Computed values

| formula | space group | case | functional | remark | result |
|---|---|---|---|---|---|
| unsupported (-111) nanosheet comprising 2 cationic layers of m-HfO2 (P21/c) | - | each face losing 4 O per 44 Å² and gaining 2 F for every O lost | one-shot HSE06 on r2SCAN+rVV10 orbitals and geometries | not checked against measurements; it may have no barrier to the lower form; only metastable; the k-mesh can miss a band edge | ionization energy averaged over both surfaces 10.85 eV; electron affinity averaged over both surfaces 4.06 eV; calculated band gap E_g (counting any surface states) 6.79 eV |
| Ir (iridium) | - | vacancy-assisted diffusion of substitutional vanadium on Ir sites, path: the lowest for long-range travel | PBEsol | a rival form or path lies close; this method missed its lab check | ΔV_m (> 0 if the migration barrier rises under compression) 3.0 Å3; dE_m/dε for in-plane biaxial strain, (111) plane (ε > 0 in tension, min. over orientations) -174 meV/%; highest slope of migration energy vs. tensile biaxial strain in the (111) plane among hop orientations -82 meV/%; min. dE_m/dε over orientations (uniaxial stress ∥ [100], tensile ε > 0) -154 meV/%; maximum strain derivative of the migration barrier over orientations, uniaxial stress along [100] (tensile strain positive) 31 meV/% |
| Ta5As4 | I4/m | r2SCAN-relaxed structure | LAK + Boltzmann transport with a constant mean free path | the same calculation in r2SCAN missed its lab check; so anisotropic that a polycrystal's value can lie far from the mean | initial slope dρ_H/dB of the ordinary Hall resistivity for B ∥ a at 295 K (negative if electron-like) 1.12 ×10⁻¹⁰ m³/C; low-field ordinary Hall coefficient R_H at 295 K for B ∥ c -26.8 ×10⁻¹⁰ m³/C; ordinary R_H at 295 K (low-field limit, directional average, negative if electron-like) -8.19 ×10⁻¹⁰ m³/C |
| wet chemical oxidation of the Si-Si bond of Si(OH)F2-SiH3 (Si cluster model) with aqueous H2O2 | - | stepwise oxidation mechanism, 3 additional explicit waters, etchant concentration 1 mol/L | PBE0-D3(BJ)/SMD//B3LYP-D4 | this method missed its lab check | relative Gibbs energy of the pre-reactive complex (25 °C, separated reactants as zero) 21.3 kJ mol⁻¹; ΔG of the adduct intermediate with respect to the separate reactants at 25 °C 44.5 kJ mol⁻¹; second transition-state free energy at 25 °C for silicon–oxygen bond formation with hydrogen transfer and cleavage of the Si–Si and O–O bonds, referenced to infinitely separated reactants 61.6 kJ mol⁻¹; G_rel of the product complex (25 °C, reference: infinitely separated reactants) -503.5 kJ mol⁻¹ |
| a single Rh adatom at an A step (with a square microfacet), with Al in every second site of its edge, of Rh(111) | - | - | transition-state theory on r2SCAN+rVV10 with PBEsol's prefactor | this method missed its lab check on barriers; the slab's magnetism may be an artefact; the added element's arrangement is assumed; the prefactor is assumed, and may be tenfold off | single-path rate of adatom descent at the step via atomic exchange at 25 °C 1.7e+08 s⁻¹; single-path rate of adatom descent at the step via atomic exchange at 100 °C 1.1e+09 s⁻¹; single-path rate of adatom descent at the step via atomic exchange at 250 °C 9.5e+09 s⁻¹; single-path rate of adatom descent at the step via atomic exchange at 400 °C 3.1e+10 s⁻¹ |
| Pt5P2 | C2/c | - | rev-vdW-DF2 | not checked against measurements | heat of formation (from solid Pt and black phosphorus) -0.38 eV/atom |
| InAl7N8 | Cm | Ca substituting for In (Ca_In), alloy with ordered site occupancies | DD-RSH-CAM | a lower state may be missing; a further charge may be stable; this method missed its lab check | upper limit of the stable charge-state range 2 e; lowest thermodynamically stable charge state -1 e |
| amorphous InGaZnO4 | - | Ga atom (bonded to 4 O at 1.80 to 1.89 Å) (the higher in coupling of 2 such), defect-free quenched configuration #7 | LAK on r2SCAN geometries | such values missed their lab check; a learned potential made the glass; the sign means little, as η is near 1 | C_Q(⁷¹Ga) 12.7 MHz |
| RuAl (ruthenium aluminide) | Pm-3m | boron displaced off-center from the ruthenium lattice site | r²SCAN | - | ΔV_rel, 216-site supercell 2.1 Å3; shortest defect–Ru distance 2.10 Å; off-centre displacement of the B defect atom from its site 1.03 Å; Bader charge of the B defect atom -0.76 e |
| gaseous GaCl(NH2)2 | - | name: diamidochlorogallium | ωB97X-D3(BJ) | - | internuclear separation R(Ga–Cl) 2.142 Å; Ga–N distance (center to ligand) 1.806 Å; bond angle ∠(Cl–Ga–N) 117 °; N–Ga–N angle 126 ° |
| α-quartz SiO2(0001) with 9.7 geminal silanols per nm², after adsorbing 2.8 HCl per nm² | - | 1.44 nm² cell | r2SCAN+rVV10 | from a provisional projection | mean ICOHP per Cl-H bond, added Cl with 1 H neighbors -7.40 eV; mean ICOBI per Cl–H bond, added Cl with 1 H neighbours 0.79 |
| Cu2HfIn | Fm-3m | - | r2SCAN with spin–orbit coupling | not checked against measurements | ρ₀λ product (constant mean free path approximation) 12.6 ×10⁻¹⁶ Ω m² |